[SevenNet-0 (machine-learned potential)] In3Cu5O4 (Cm): volume = 16.0 Å^3/atom
[r²SCAN] Ti3VC2N2 (R3m): volume = 9.6 Å^3/atom
[PBE] tantalum pentoxide (Ta2O5) (C2/m): formation energy = -2.75 eV per atom [expt.: Ta2O5 (phase not stated): formation enthalpy = -2027 kJ/mol]
[PBEsol] GaAlNP (Pmm2), under uniaxial strain of +1.5% in the [100] direction, other dimensions fixed (remark: doubtful): density of electronic states g(E) within roughly 0.2 eV on either side of the Fermi level = 0.041 states/eV per atom
[r2SCAN+rVV10] PbGe5C2 (P3m1): density of electronic states g(E) within roughly 0.2 eV on either side of the Fermi level = 0.331 states/eV per atom
[PBE0@PBE] InAl3O6 (C2/m): calculated lowest direct band-gap energy E_dir = 5.772 eV
[CHGNet 0.3.0 (machine-learned potential)] GeSi2N4 (Imma), +1.2% [100] uniaxial strain: volume = 9.1 Å^3/atom
[PBEsol] SrPbTi2O6 (P4/mmm), at 12 gigapascals: reciprocal of the direction-averaged inverse hole effective mass = 0.803 mₑ
[PBE+U] Gd3Hg4Ge (I4/mcm): volume = 25.4 Å^3/atom
[PBE] GeTiO4 (Cmmm), in the GeSiO4 lattice: reciprocal of the direction-averaged inverse hole effective mass = 1.498 mₑ
[PET-OMat-S (machine-learned potential)] Tl4Au6S5 (P31m): formation energy = -0.26 eV per atom
[EAM (force field)] NiAgCu2 (P2), biaxially strained by +4.5% in the (001) plane: volume = 13.9 Å^3/atom
[PBEsol] Ta3NbO10 (Amm2): calculated lowest direct band-gap energy E_dir = 2.773 eV
[r2SCAN+D3(BJ)] 3R-tantalum disulfide (R3m), at 0.5 gigapascals: ΔV/V = -1.145 %
[PBE] Sn2Si3O10 (C2) (remark: doubtful: it relaxed to a cell whose proportions differ from the given one's by over 8%): reciprocal of the direction-averaged inverse hole effective mass = 2.942 mₑ
[PBE] HfNbO4 (I4_1/a): formation energy = -2.83 eV per atom